First-principles data

compound & functional & rms displacement at 298 K (Si, c) [Å] & rms displacement at 298 K (Si, perpendicular to c) [Å] & rms displacement at 298 K (O, c) [Å] & rms displacement at 298 K (O, perpendicular to c) [Å] \\
\hline
Fe-langasite Ba$_{3}$Fe$_{3}$NbSi$_{2}$O$_{14}$ & r²SCAN+U & 0.075 & 0.078 & 0.102 & 0.109 \\